When the Si-Si bond of SiH2-Si on an edge of an H-terminated ten-atom silicon cluster (a (100) surface model), oxidized by H2O2 in the presence of NH3 in water (3 more explicit waters, c(etchant) = 1 mol/L, etchant preassembled, oxidation in multiple steps) is calculated with ωB97M-V/SMD//B3LYP-D4 (remark: this method missed its lab check; the change with temperature is unreliable), the maximum Gibbs energy rise from the reactants or any minimum to a later transition state at 80 °C is 94.0 kJ/mol and the base-10 logarithm of the per-bond Eyring rate in s⁻¹ at 80 °C and a pre-associated etchant concentration of 1 mol L⁻¹ is -1.0. When Si–O bond scission by H2PO4⁻(aq) in the As-doped oxide cluster model Si(OH)3-OAs(OH)2 (microsolvated by 3 extra waters, 1 mol/L etchant, associative route) is calculated with ωB97M-V/SMD//B3LYP-D4 (remark: this method missed its lab check; the change with temperature is unreliable), the maximum Gibbs energy rise from the reactants or any minimum to a later transition state at 80 °C is 68.1 kJ/mol, the log10 k (Eyring, per bond, k in s⁻¹, 80 °C, 1 M etchant) is 2.8, the maximum Gibbs energy rise from the reactants or any minimum to a later transition state at 160 °C is 84.8 kJ/mol and the log10 k (Eyring, per bond, k in s⁻¹, 160 °C, 1 M etchant) is 2.7. We ran ωB97M-V/SMD//B3LYP-D4 on Si-Si bond cleavage in SiH(OH)2-SiH3 (a cluster model of silicon) by NH2O⁻ in aqueous solution (microsolvated by 3 extra waters, 1 mol/L etchant, associative route) (remark: this method missed its lab check; the change with temperature is unreliable) and found that its maximum Gibbs energy rise from the reactants or any minimum to a later transition state at 80 °C is 33.1 kJ/mol and its log10 k (Eyring, per bond, k in s⁻¹, 80 °C, 1 M etchant) is 8.0. When the aqueous reaction SiF3-N(SiH3)2 + HF2⁻ (Si–N scission, SiN_x cluster model) (1 extra explicit H2O, 1 M etchant, associative mechanism) is calculated with ωB97M-V/SMD//B3LYP-D4 (remark: this method missed its lab check; the change with temperature is unreliable; with so few waters the barrier may be far off; ωB97M-V's Si-N barriers are far below those from measured etch rates), the maximum Gibbs energy rise from the reactants or any minimum to a later transition state at 80 °C is 46.9 kJ/mol and the log10 k (Eyring, per bond, k in s⁻¹, 80 °C, 1 M etchant) is 5.9. When the Si(CH2OH)(OH)2-OSiH3 + H3PO4 Si-O bond-cleavage step in water, on a cluster model of a low-κ film or silane monolayer (microsolvated by 3 extra waters, 1 mol/L etchant, associative route) is calculated with ωB97M-V/SMD//B3LYP-D4 (remark: this method missed its lab check; the change with temperature is unreliable), the maximum Gibbs energy rise from the reactants or any minimum to a later transition state at 80 °C is 77.5 kJ/mol, the log10 k (Eyring, per bond, k in s⁻¹, 80 °C, 1 M etchant) is 1.4, the maximum Gibbs energy rise from the reactants or any minimum to a later transition state at 160 °C is 96.7 kJ/mol and the log10 k (Eyring, per bond, k in s⁻¹, 160 °C, 1 M etchant) is 1.3. We ran ωB97M-V/SMD//B3LYP-D4 on the aqueous cleavage of the Si-O bond of Si(OSiH3)(OH)2-OSiH3 (a cluster model of SiO2) by H3PO4 (1 further explicit water, etchant at 1 mol/L, associative path) (remark: this method missed its lab check; the change with temperature is unreliable) and found that its maximum Gibbs energy rise from the reactants or any minimum to a later transition state at 80 °C is 94.7 kJ/mol, its log10 k (Eyring, per bond, k in s⁻¹, 80 °C, 1 M etchant) is -1.1, its maximum Gibbs energy rise from the reactants or any minimum to a later transition state at 160 °C is 113.0 kJ/mol and its log10 k (Eyring, per bond, k in s⁻¹, 160 °C, 1 M etchant) is -0.7. We ran ωB97M-V/SMD//B3LYP-D4 on aqueous Si–Si bond cleavage in Si(SiH3)3-SiH3 (a cluster model of silicon) by H2O with the assistance of H3PO4 (microsolvated by 3 extra waters, 1 mol/L etchant, associative route) (remark: this method missed its lab check; the change with temperature is unreliable) and found that its maximum Gibbs energy rise from the reactants or any minimum to a later transition state at 80 °C is 183.8 kJ/mol, its log10 k (Eyring, per bond, k in s⁻¹, 80 °C, 1 M etchant) is -14.3, its maximum Gibbs energy rise from the reactants or any minimum to a later transition state at 160 °C is 198.9 kJ/mol and its log10 k (Eyring, per bond, k in s⁻¹, 160 °C, 1 M etchant) is -11.0. When the aqueous cleavage of the Hf-O bond of Hf(OH)3-OY(OH)2(H2O) (a cluster model of doped or mixed HfO2) by HF (3 further explicit waters, etchant at 1 mol/L, a path on which the metal first binds the new group) is calculated with ωB97M-V/SMD//B3LYP-D4 (remark: this method missed its lab check; the change with temperature is unreliable; a structure keeps a stray imaginary mode; the metal has fewer neighbors than in many solids, so may react far more easily than its film; the metal may hold too few waters; ωB97M-V's barriers on metals are below measured ones; forms with a further bridge, which can be much lower, were left out), the maximum Gibbs energy rise from the reactants or any minimum to a later transition state at 80 °C is 57.1 kJ/mol and the log10 k (Eyring, per bond, k in s⁻¹, 80 °C, 1 M etchant) is 4.4. We ran ωB97M-V/SMD//B3LYP-D4 on scission of the Ge-H bond of GeH3-H by HF with H3O⁺ in water (reactants plus 3 explicit H2O, preformed etchant complex conc. 1 M, direct non-adduct route) (remark: this method missed its lab check; the change with temperature is unreliable; ωB97M-V's barriers for Ge and SiGe are far above those from measured etch rates) and found that its maximum Gibbs energy rise from the reactants or any minimum to a later transition state at 80 °C is 141.6 kJ/mol and its base-10 logarithm of the per-bond Eyring rate in s⁻¹ at 80 °C and a pre-associated etchant concentration of 1 mol L⁻¹ is -8.1. We ran ωB97M-V/SMD//B3LYP-D4 on the aqueous cleavage of the Ge-H bond of GeH3-H by HF2⁻ with NH4⁺ (reactants plus 3 explicit H2O, preformed etchant complex conc. 1 M, direct non-adduct route) (remark: this method missed its lab check; the change with temperature is unreliable; ωB97M-V's barriers for Ge and SiGe are far above those from measured etch rates) and found that its maximum Gibbs energy rise from the reactants or any minimum to a later transition state at 80 °C is 135.3 kJ/mol and its base-10 logarithm of the per-bond Eyring rate in s⁻¹ at 80 °C and a pre-associated etchant concentration of 1 mol L⁻¹ is -7.1. We ran ωB97M-V/SMD//B3LYP-D4 on the aqueous cleavage of the Si-O bond of SiF-O at a corner of the prism Si6O9, on the edge between its two triangles, whose other corners bear H (a cluster model of SiO2) by HF (3 further explicit waters, etchant at 1 mol/L, associative path) (remark: this method missed its lab check; the change with temperature is unreliable) and found that its maximum Gibbs energy rise from the reactants or any minimum to a later transition state at 80 °C is 59.9 kJ/mol and its log10 k (Eyring, per bond, k in s⁻¹, 80 °C, 1 M etchant) is 4.0. We ran ωB97M-V/SMD//B3LYP-D4 on the H3PO4-assisted hydrolysis of the Si–H bond in Si(OH)3-H in aqueous solution (microsolvated by 3 extra waters, 1 mol/L etchant, associative route) (remark: this method missed its lab check; the change with temperature is unreliable) and found that its maximum Gibbs energy rise from the reactants or any minimum to a later transition state at 80 °C is 116.1 kJ/mol, its log10 k (Eyring, per bond, k in s⁻¹, 80 °C, 1 M etchant) is -4.3, its maximum Gibbs energy rise from the reactants or any minimum to a later transition state at 160 °C is 132.3 kJ/mol and its log10 k (Eyring, per bond, k in s⁻¹, 160 °C, 1 M etchant) is -3.0. We ran ωB97M-V/SMD//B3LYP-D4 on H3PO4-mediated Ge–Si bond hydrolysis in Ge(SiH3)2(OH)–SiH3 (SiGe cluster model) in water (with 3 extra water molecules treated explicitly, 1 mol L⁻¹ etchant, direct pathway involving no adduct) (remark: this method missed its lab check; the change with temperature is unreliable; ωB97M-V's barriers for Ge and SiGe are far above those from measured etch rates) and found that its maximum Gibbs energy rise from the reactants or any minimum to a later transition state at 80 °C is 185.1 kJ/mol, its log10 k (Eyring, per bond, k in s⁻¹, 80 °C, 1 M etchant) is -14.5, its maximum Gibbs energy rise from the reactants or any minimum to a later transition state at 160 °C is 201.1 kJ/mol and its log10 k (Eyring, per bond, k in s⁻¹, 160 °C, 1 M etchant) is -11.3. We ran ωB97M-V/SMD//B3LYP-D4 on Zr-O bond breaking by aqueous HF/H3O⁺ etchant in the Zr(OH)3-OSi(OH)3 cluster model of Zr silicate (microsolvated by 3 additional H2O, c(preassociated etchant) = 1 mol/L, entering ligand first adds to the metal center) (remark: this method missed its lab check; the change with temperature is unreliable; the metal has fewer neighbors than in many solids, so may react far more easily than its film; the metal may hold too few waters; ωB97M-V's barriers on metals are below measured ones; forms with a further bridge, which can be much lower, were left out) and found that its maximum Gibbs energy rise from the reactants or any minimum to a later transition state at 80 °C is 57.6 kJ/mol and its base-10 logarithm of the per-bond Eyring rate in s⁻¹ at 80 °C and a pre-associated etchant concentration of 1 mol L⁻¹ is 4.4. We ran ωB97M-V/SMD//B3LYP-D4 on the aqueous cleavage of the Ga-N bond of Ga(NH2)2(NH3)-NHGa(NH2)2(NH3) (a cluster model of GaN) by H3PO4 (3 further explicit waters, etchant at 1 mol/L, a path on which the metal first binds the new group) (remark: this method missed its lab check; the change with temperature is unreliable; the metal has fewer neighbors than in many solids, so may react far more easily than its film; the metal may hold too few waters; ωB97M-V's barriers on metals are below measured ones; forms with a further bridge, which can be much lower, were left out) and found that its maximum Gibbs energy rise from the reactants or any minimum to a later transition state at 80 °C is 42.0 kJ/mol, its log10 k (Eyring, per bond, k in s⁻¹, 80 °C, 1 M etchant) is 6.6, its maximum Gibbs energy rise from the reactants or any minimum to a later transition state at 160 °C is 42.2 kJ/mol and its log10 k (Eyring, per bond, k in s⁻¹, 160 °C, 1 M etchant) is 7.9. When the reaction of the F⁻ anion with Si(OH)2F–OSi(OH)3 (model compound for SiO2) that cleaves the Si–O linkage in water (1 extra explicit H2O, 1 M etchant, associative mechanism) is calculated with ωB97M-V/SMD//B3LYP-D4 (remark: this method missed its lab check; the change with temperature is unreliable; with so few waters the barrier may be far off), the maximum Gibbs energy rise from the reactants or any minimum to a later transition state at 80 °C is 66.7 kJ/mol and the log10 k (Eyring, per bond, k in s⁻¹, 80 °C, 1 M etchant) is 3.0. When aqueous acid attack by H3O⁺ on cluster-modeled AlSb (AlCl2(H2O)-SbH2) with hydrolytic Al-Sb bond rupture (1 M etchant, +3 explicit H2O, hydrolytic cleavage) is calculated with ωB97M-V/SMD//B3LYP-D4 (remark: this method missed its lab check; the change with temperature is unreliable; the metal has fewer neighbors than in many solids, so may react far more easily than its film; the metal may hold too few waters; ωB97M-V's barriers on metals are below measured ones), the maximum Gibbs energy rise from the reactants or any minimum to a later transition state at 80 °C is 50.8 kJ/mol, the log10 k (Eyring, per bond, k in s⁻¹, 80 °C, 1 M etchant) is 5.4, the maximum Gibbs energy rise from the reactants or any minimum to a later transition state at 160 °C is 66.3 kJ/mol and the log10 k (Eyring, per bond, k in s⁻¹, 160 °C, 1 M etchant) is 5.0. We ran ωB97M-V/SMD//B3LYP-D4 on acid hydrolysis by H3O⁺ of the Si–H bond of the silicon model cluster Si(SiH3)2F–H in water (microsolvated by 3 extra waters, 1 mol/L etchant, associative route) (remark: this method missed its lab check; the change with temperature is unreliable; probably too high, as the hydronium must stay beside the bond) and found that its maximum Gibbs energy rise from the reactants or any minimum to a later transition state at 80 °C is 119.4 kJ/mol, its log10 k (Eyring, per bond, k in s⁻¹, 80 °C, 1 M etchant) is -4.8, its maximum Gibbs energy rise from the reactants or any minimum to a later transition state at 160 °C is 134.3 kJ/mol and its log10 k (Eyring, per bond, k in s⁻¹, 160 °C, 1 M etchant) is -3.2. We ran ωB97M-V/SMD//B3LYP-D4 on the aqueous SiH(SiH3)(OH)-H + HF2⁻ reaction (Si-H cleavage, Si cluster model) (microsolvated by 3 extra waters, 1 mol/L etchant, associative route) (remark: this method missed its lab check; the change with temperature is unreliable) and found that its maximum Gibbs energy rise from the reactants or any minimum to a later transition state at 80 °C is 64.5 kJ/mol and its log10 k (Eyring, per bond, k in s⁻¹, 80 °C, 1 M etchant) is 3.3. We ran ωB97M-V/SMD//B3LYP-D4 on aqueous-phase Hf–O bond scission via O-attack of NH2OH on the HfO2 model cluster Hf(OH)3-OHf(OH)3 (explicit solvation by 3 further H2O, 1 mol dm⁻³ etchant, mechanism in which the metal first coordinates the new ligand) (remark: this method missed its lab check; the change with temperature is unreliable; the metal has fewer neighbors than in many solids, so may react far more easily than its film; the metal may hold too few waters; ωB97M-V's barriers on metals are below measured ones; forms with a further bridge, which can be much lower, were left out) and found that its maximum Gibbs energy rise from the reactants or any minimum to a later transition state at 80 °C is 56.6 kJ/mol and its log10 k (Eyring, per bond, k in s⁻¹, 80 °C, 1 M etchant) is 4.5. When the aqueous cleavage of the Al-N bond of Al(OH)2(H2O)-NH2 (a cluster model of AlN) by HCl (3 further explicit waters, etchant at 1 mol/L, its parts already together, a path on which the metal first binds the new group) is calculated with ωB97M-V/SMD//B3LYP-D4 (remark: this method missed its lab check; the change with temperature is unreliable; the metal has fewer neighbors than in many solids, so may react far more easily than its film; the metal may hold too few waters; ωB97M-V's barriers on metals are below measured ones), the maximum Gibbs energy rise from the reactants or any minimum to a later transition state at 80 °C is 42.9 kJ/mol and the base-10 logarithm of the per-bond Eyring rate in s⁻¹ at 80 °C and a pre-associated etchant concentration of 1 mol L⁻¹ is 6.5.